At the rev-vdW-DF2 level, the band of the symmetric N-C stretch of CH3 bonded to N (one mode per cell) at the reacting site after the step SiMe3(NMe2) → SiMe3* + NMe2* on MgO(100), clean surface (supercell cross-section 1.4 nm²) (remark: such values missed their lab check in r2SCAN+rVV10; the product may have lower forms) shows a harmonic wavenumber of 934 1/cm.
At the r²SCAN+rVV10 level, the etch step (*Ge)(*GeF)GeF2 + HCl(g) → (*Ge)GeClF2 + *GeHF (HCl breaking the Ge-Ge chain bond; once the site has reacted with 1 F2) on Ge(110) with a monolayer of F (one on each outermost Ge atom) (supercell cross-section 1.36 nm²) shows a new Ge-Cl bond length in the product of 2.11 Å and a new Ge-H bond length in the product of 1.51 Å.
At the DD-r²SCAN level, P on C's site next to a vacancy of C in 4H-SiC [P63mc] (on the hexagonal site of C and the quasi-cubic site of C, net spin 0 μB at charge +1 and 1 μB at charge 0) (remark: one charge is never the lowest (negative U); such barriers missed their lab check, and real ones can be far lower) shows a nonradiative electron capture barrier in the Marcus approximation, charge state +1 before capture of 0.11 eV, a classical activation energy for hole capture at charge 0, from the CC diagram of 1.62 eV and a Marcus barrier height for hole trapping at the defect with charge 0 of 1.19 eV.
According to ωB97M-V/C-PCM//B3LYP-D4, the aqueous cleavage of the Si-O bond of Si(OH)3-OB(OH)3⁻ (a cluster model of borosilicate glass) by HF with HCl (3 further explicit waters, etchant at 1 mol/L, its parts already together, associative path) (remark: this method missed its lab check; in ωB97M-V/SMD it lies below a neighboring minimum, so is no barrier from that side) has a Gibbs free energy of the second transition state (H transfer) relative to the separated reactants at 25 °C of -30.6 kJ/mol and a ΔG(isolated reactants → H-transfer TS4) at 25 °C of -35.6 kJ/mol.